DFT results

Compound	Space group	Theory	Result
orthorhombic VFe$_{5}$Pt$_{6}$	Cmmm	r2SCAN	DOS at the Fermi level (SOC included) 0.52 per eV per atom; cohesive energy with SOC 5.28 eV per atom
trigonal Ba$_{3}$LaSn$_{2}$O$_{9}$	P$\bar{3}$m1	r2SCAN	DOS at the Fermi level (SOC included) 0.53 per eV per atom
Ba3MgSn2O9	P-3m1	r2SCAN	DOS at the Fermi level (SOC included) 0.47 per eV per atom
tetragonal AgAu$_{2}$Al$_{2}$	P4/mbm	r2SCAN	DOS at the Fermi level (SOC included) 0.28 per eV per atom
rhombohedral AgPb$_{2}$IrO$_{6}$	R3	r2SCAN	DOS at the Fermi level (SOC included) 0.44 per eV per atom
orthorhombic Mg$_{2}$AgAu$_{5}$	Pbam	r2SCAN	DOS at the Fermi level (SOC included) 0.28 per eV per atom
tetragonal Ta$_{5}$WMn$_{4}$	P4/mmm	r2SCAN	DOS at the Fermi level (SOC included) 0.49 per eV per atom; cohesive energy with SOC 5.90 eV per atom
monoclinic LaPu$_{4}$S$_{5}$	C2/m	r2SCAN	DOS at the Fermi level (SOC included) 0.84 per eV per atom
tetragonal Pu$_{2}$Ni$_{2}$Sn	P4/mbm	r2SCAN	DOS at the Fermi level (SOC included) 1.32 per eV per atom
Rh2InSn2	Pmmn	r2SCAN	DOS at the Fermi level (SOC included) 0.43 per eV per atom
trigonal RhPd$_{2}$Sb$_{6}$	P$\bar{3}$1m	r2SCAN	DOS at the Fermi level (SOC included) 0.39 per eV per atom
rhombohedral Na$_{4}$PaPu$_{3}$S$_{8}$	R$\bar{3}$m	r2SCAN	DOS at the Fermi level (SOC included) 0.64 per eV per atom